[MACE-MPA-0 (machine-learned potential)] rhombohedral InAlO3 [R3c]: bulk modulus = 167 GPa
[MACE-MPA-0 (machine-learned potential)] rhombohedral Hf2Ta2VC5 [R3m]: bulk modulus = 319 GPa
[r2SCAN] TaNb3C4 [Pm-3m]: bulk modulus = 319 GPa
[PET-OMAD-S+D3(BJ) (machine-learned potential)] monoclinic Hf2ZrS4TeSe [Cm]: bulk modulus = 42 GPa
[MACE-MPA-0 (machine-learned potential)] orthorhombic WMoPt2 [Pmm2]: bulk modulus = 311 GPa
[LDA] cubic Pt7Au [Fm-3m]: bulk modulus = 292 GPa
[PET-OMat-S (machine-learned potential)] orthorhombic WTiO4 [Imm2]: bulk modulus = 114 GPa
[PET-OMat-S (machine-learned potential)] triclinic TaNbTiVSe8 [P-1]: bulk modulus = 56 GPa
[SevenNet-l3i5 (machine-learned potential)] orthorhombic La2ScS3 [Immm]: bulk modulus = 90 GPa
[SevenNet-0 (machine-learned potential)] monoclinic LiSc2NbO6 [Pm]: bulk modulus = 73 GPa
[PET-OMat-S (machine-learned potential)] CsCl-type LiMg: bulk modulus = 25 GPa
[r²SCAN+rVV10] rhombohedral Ba3SrSi8 [R32]: bulk modulus = 60 GPa
[MACE-MPA-0+D3(BJ) (machine-learned potential)] orthorhombic Cs2Pt3S2Se2 [Fmm2]: bulk modulus = 24 GPa
[MACE-MPA-0 (machine-learned potential)] low-cristobalite GaPO4: bulk modulus = 16 GPa
[PET-MAD-S 1.6 (machine-learned potential)] Ga5AlP3As3 [Pm]: bulk modulus = 71 GPa
[PBEsol] orthorhombic In3PAsSb [Imm2]: bulk modulus = 53 GPa